Calculated properties

At the r2SCAN+rVV10 level, a Si atom (bonded to 3 H and N) of intact adsorbed trisilylamine on bare cubic TaN(100), distorted (coverage 0.65 per nm²) (remark: the thin slab distorts; the surface is metastable, as it has a lower form; at best metastable, as a reacted form is lower; a bond of the surface opens) shows a min. Si-H bond distance of 1.48 Å, a largest bond length d(Si–H) of 1.51 Å, a silicon–nitrogen bond length of 1.77 Å and a height above the topmost non-hydrogen atom of the adsorbate-free surface of 2.4 Å.

At the r2SCAN+rVV10 level, a Si atom (bonded to 3 H and Si, and to O and Hf of the surface) of intact adsorbed Si2H6 on bare (001) surface of monoclinic HfO$_2$ (at a coverage of 0.95/nm²) (remark: the surface is metastable, as it has a lower form; at best metastable, as a reacted form is lower; a bond of the surface opens) shows a min. Si-H bond distance of 1.55 Å, a largest bond length d(Si–H) of 1.70 Å, a d(Si–Si) of 2.33 Å, a Si–O(surf) bond length of 1.70 Å, a Si–Hf(surf) bond length of 2.94 Å and a height above the topmost non-hydrogen atom of the adsorbate-free surface of 0.8 Å.

At the r2SCAN+rVV10 level, a Si atom (bonded to 2 H and 2 N, and to O of the surface) of intact adsorbed SiH2(NEt2)2 on bare monoclinic ZrO2(-111) (coverage 0.75 per nm²) shows a min. Si-H bond distance of 1.57 Å, a largest bond length d(Si–H) of 1.60 Å, a min. Si-N bond distance of 1.73 Å, a largest bond length d(Si–N) of 1.84 Å, a Si–O(surf) bond length of 1.72 Å and a height above the topmost non-hydrogen atom of the adsorbate-free surface of 1.1 Å.